Simulation summary

crystal; symmetry; case; functional; cell volume per atom [Å^3/atom]
GaAlPAs; Pmm2; -; PBEsol; 21.5
MoCr7; I4/mmm; at 6 GPa; MACE-MPA-0 (machine-learned potential); 12.1
Hf2PdP; Cmcm; -; SevenNet-l3i5 (machine-learned potential); 18.4
Ga3AlAs3Sb; R3m; biaxially strained by +1.2% in the (0001) plane; N12; 24.4
Au2InGa4; C2/m; -; PBEsol; 19.5
W3RuN4; Fmm2; -; r2SCAN; 10.4
HfNbW2Si2; Amm2; -; MACE-MPA-0 (machine-learned potential); 15.9
CoNiGe2Si2; R3m; -; r2SCAN; 13.7
Sc2CoGa; P4/mmm; -; PBEsol; 16.5
Y4Co2Sn5; C2/m; biaxially strained by +1% in the (010) plane; SevenNet-0 (machine-learned potential); 23.9
Al3Sc2In2N7; I4/mmm; biaxially strained by -1.5% in the (001) plane; PBEsol; 10.4
MgMnRu4Ga2; P4/mmm; P4/mmm configuration, 67% heteroatomic pairs; PBEsol; 13.4
YScNb3C4; Cm; +1.2% biaxial strain in the (001) plane; PBEsol; 13.5
ZnIrBr6; R-3; -; r2SCAN; 25.2
Ag3Ru4; R-3m; biaxially strained by +2% in the (0001) plane; r2SCAN; 15.6
PtBr2; Pa-3; -; HSE06; 22.4